DFT results

Within r2SCAN, the (110) monoclinic Au15 Cu2 In2 Nb1 surface (#12) is found to have a vacuum work function of 4.5 eV.